When an argon atom occupying a cobalt lattice site in CoSi (No. 198) is calculated with PBEsol (remark: not checked against measurements), the E_f − E_f,min for Ar sites, Co-rich limit bounded by zero native defect formation energy is 3.30 eV, the E_f − E_f,min for Ar sites, Si-rich limit bounded by zero native defect formation energy is 0.00 eV and the formation energy relative to the most stable Ar site, at the midpoint of the chemical potential range is 1.27 eV.